Calculated properties

With PBE0-D3(BJ), we obtain for the gas-phase reaction VMeCl3 → VCl3 + Me a reactant V-C distance to the leaving group of 1.977 Å, a total WMBO to the leaving ligand of 0.96, a relaxed force constant of the cleaved bond, before cleavage of 217 N/m, a q_Bader(leaving ligand) in the reactant of -0.25 e and a vertical electronic dissociation energy (unrelaxed fragments) of 219 kJ/mol.

With PBE0-D3(BJ), we obtain for the gas-phase reaction VCp2 → VCp + Cp a reactant V-C distance to the leaving group of 2.267 Å, a total WMBO to the leaving ligand of 1.17, a q_Bader(leaving ligand) in the reactant of -0.61 e and a vertical electronic dissociation energy (unrelaxed fragments) of 518 kJ/mol.